First-principles data

Calculations on the (100) surface of Au4Si (C2221) (11.7 Å film) with r2SCAN+SOC yield a calculated band gap of 0.00 eV.
Calculations on B2 CoGa (Pm-3m, no. 221) with r²SCAN yield a density of states within about 0.4 eV of the Fermi level of 0.588 states/eV per atom.
With HSE06, we obtain for the (11-20) surface of Y5P4Sb (R-3m) (8.0 Å film) (remark: doubtful) an electron affinity of 3.60 eV.
With PET-OMat-S (machine-learned potential), we obtain for Ba3Hf3AsP5 (Cm) a bulk modulus of 71 GPa.
Calculations on CsCuTiSe3 (P21/m, no. 11) with BEEF-vdW yield an onset of strong absorption (10 per μm) of 1.134 eV, a reflectance at 589 nm of 31.96 %, a refractive index at 589 nm of 2.580, an extinction coefficient at 589 nm of 1.534, a refractive index at 193 nm of 1.578 and an extinction coefficient at 193 nm of 1.372.
Calculations on Cu2CoPbSe4 (Fmm2, no. 42) with PBEsol yield a volume of 22.4 Å³ per atom.
Calculations on MgAg2Zn (Fm-3m) with HSE06 (remark: doubtful: it includes the strain energy of another functional's geometry) yield a formation energy of -0.16 eV per atom.
Calculations on Rb2ReI6(111) (Fm-3m, no. 225) (t_film = 6.5 Å) with HSE06 (remark: not the ground state) yield a largest spin moment on one atom of 2.431 μB.